First-principles data

| formula | symmetry | functional | remark | mixing energy relative to Ag$_{2}$SiS$_{3}$ and Ag$_{2}$GeS$_{3}$ in the P21/c structure [meV per atom] |
|---|---|---|---|---|
| Ag$_{4}$SiGeS$_{6}$ | P2$_{1}$ | GGA-PBEsol | doubtful: the cell and its end members may not have kept one structure | 1.104 |